{"formula": "SrBeSi2", "sg": "Cmcm", "xc": "vdW-DF-cx", "magnetic moment per atom [μ_B/atom]": 0.00}
{"formula": "potassium yttrium germanide KYGe4", "sg": "P-3m1, trigonal", "xc": "PBEsol", "magnetic moment per atom [μ_B/atom]": 0.00}
{"formula": "KScH3", "sg": "Pm-3m", "xc": "r2SCAN", "remark": "the magnetic order is undecided", "magnetic moment per atom [μ_B/atom]": 0.00}
{"formula": "thorium iridium aluminum silicide Th3IrAl3Si2", "sg": "P-62m, hexagonal", "xc": "r2SCAN", "magnetic moment per atom [μ_B/atom]": 0.00}
{"formula": "KNa2BP2", "sg": "P2_1/c, monoclinic", "xc": "r2SCAN+rVV10", "magnetic moment per atom [μ_B/atom]": 0.00}
{"formula": "Mg4P2Te", "sg": "I-4m2, tetragonal", "xc": "HSE06", "magnetic moment per atom [μ_B/atom]": 0.00}
{"formula": "strontium silver arsenide SrAg4As2", "sg": "R-3m, rhombohedral", "xc": "r2SCAN", "magnetic moment per atom [μ_B/atom]": 0.00}
{"formula": "Rb2SeCl4", "sg": "P4/mmm, tetragonal", "xc": "r2SCAN+rVV10", "magnetic moment per atom [μ_B/atom]": 0.00}
{"formula": "potassium mercury sulfide K2Hg6S7", "sg": "P-42_1m, tetragonal", "xc": "r2SCAN", "magnetic moment per atom [μ_B/atom]": 0.00}
{"formula": "CsGeSiH", "sg": "P3m1, trigonal", "xc": "r2SCAN", "magnetic moment per atom [μ_B/atom]": 0.00}
{"formula": "PdP4S5", "sg": "P4_2/mnm, tetragonal", "xc": "r2SCAN+rVV10", "magnetic moment per atom [μ_B/atom]": 0.00}
{"formula": "La2OSeF2", "sg": "R-3m, rhombohedral", "xc": "r2SCAN+rVV10", "magnetic moment per atom [μ_B/atom]": 0.00}
{"formula": "yttrium indium sulfide YInS3", "sg": "R-3, rhombohedral", "xc": "r2SCAN+rVV10", "magnetic moment per atom [μ_B/atom]": 0.00}
{"formula": "1T-Nb2CS2", "xc": "optB86b-vdW", "magnetic moment per atom [μ_B/atom]": 0.00}
{"formula": "CICl3", "sg": "R3m, rhombohedral", "xc": "rev-vdW-DF2", "magnetic moment per atom [μ_B/atom]": 0.00}
{"formula": "Li4EuP2", "sg": "R-3m", "xc": "r2SCAN", "magnetic moment per atom [μ_B/atom]": 1.00}